Computed values

Crystal; Functional; Remark; Reaction barrier referenced to the separately adsorbed reactants [eV]
the reaction MoNI2* + H* → MoNI* + HI* on Mo/N-terminated β-Mo2N(001); r2SCAN+rVV10//rev-vdW-DF2; "the same calculation in rev-vdW-DF2 missed its lab check; only an estimate, as no saddle converged"; 1.98
surface reaction CCCHCHCHCC* + O* ⟶ CCCHCCHCC* + OH* on the Ru(10-15) slab; RPBE//rev-vdW-DF2; -; 2.12
surface reaction W(OH)Cl4* + H* ⟶ WCl4* + H2O* on the W(110) slab; rev-vdW-DF2; "this method missed its lab check; only an estimate, as no saddle converged"; 1.44
the reaction cyclo[C(O)CH2CHCHCHCH2CH2CH]* + O* → cyclo[C(O)CH2CHCHCHCHCH2CH]* + OH* on Cu(111); RPBE//rev-vdW-DF2; -; 0.55
c-[CCCH(O)CHCHCH]* + O* → c-[CCCCH(O)CHCH]* + OH* on Mo(321); RPBE//rev-vdW-DF2; -; 2.06
TaI5* + AlH2* -> TaI4* + AlH2I* on Al-terminated Al3Ta (110); rev-vdW-DF2; "this method missed its lab check; a lower minimum lies just before the saddle; further bonds break past the saddle"; 0.01
reaction TiCl2* + H* → TiCl* + HCl* on Si/Ti-terminated C54-TiSi2(131) (axes a < b < c); rev-vdW-DF2; "this method missed its lab check; freeing the products takes more than this barrier; the saddle is mainly another motion than the bond's breaking; a reactant or product has no intact minimum"; 2.94
Ti(CH3)Cl3* + H* → TiCl3* + CH4* step on the (100) surface of TiN with mixed N/Ti termination; optB88-vdW//rev-vdW-DF2; the same calculation in rev-vdW-DF2 missed its lab check; 0.53